First-principles data

| Formula | Symmetry | Case | Theory | Result |
|---|---|---|---|---|
| ZrTi₂SSe₅ | P3m1, trigonal | - | DFT-r2SCAN | electronic density of states near the Fermi level (within about 0.2 eV) 0.135 states/eV per atom |
| TiWCrC₃ | P3m1, trigonal | keeping the TiWTaC₃ lattice | DFT-HSE06 | calculated band gap Eg 0.00 eV |
| Y₃HfZn₄ | P4/mmm, tetragonal | - | r2SCAN+SOC | electronic density of states near the Fermi level (within about 0.2 eV) 0.790 states/eV per atom |
| Ni₃In₂Te₂ | R3̄m, rhombohedral | - | DFT-r2SCAN | a 5.470 Å; length of lattice vector c 15.56 Å; calculated density 8.163 g/cm3; average nearest-neighbour interatomic distance 2.567 Å |
| SrCo₂Sn₂ | I4/mmm, tetragonal | - | DFT-HSE06 | volume per atom 20.8 Å³/atom |
| La₂O | P4/mmm, tetragonal | - | DFT-PBEsol | ρ0λ within the basal plane 8.426 10⁻¹⁶ Ω m²; ρλ product along [001] 8.894 10⁻¹⁶ Ω m² |
| Hf₂ZrS₆ | Cm, monoclinic | [100] axis strained uniaxially by +1% | DFT-r2SCAN | volume per atom 22.8 Å³/atom |
| Zr₂TiNi | P4mm, tetragonal | - | MACE-MPA-0 (machine-learned potential) | c44 38.20 GPa; Poisson's ratio (Voigt–Reuss–Hill average) 0.370; speed of sound (longitudinal, polycrystalline) 4.716 km s⁻¹; speed of sound (shear waves, polycrystal) 2.141 km s⁻¹; Debye temperature ΘD from the average sound velocity 273.1 K |